Computed values

monoclinic Sr2Co(BO3)2 (1 1 -2) (C2/m, #12) (terminated by O over O and Sr) was studied in r2SCAN+U, where its outward relaxation of surface O atoms relative to the slab center equals -0.42 angstrom.

The (0001) facet of trigonal barium magnesium phosphide (BaMg2P2) (P-3m1, #164) (terminated by Mg over P) was studied in r2SCAN+rVV10, where its outward relaxation of surface Mg atoms relative to the slab center equals -0.14 angstrom.